compound; space group; theory; result
ordered Mg0.8Cd0.2S; C2/m, No. 12; HSEsol; computed band gap 2.96 eV
HgFePt2O6; Cmmm, No. 65; r2SCAN+U; "largest atomic moment 3.59 μB; magnetisation 0.00 T; lead of parallel spins over the best other order -7 meV per magnetic atom"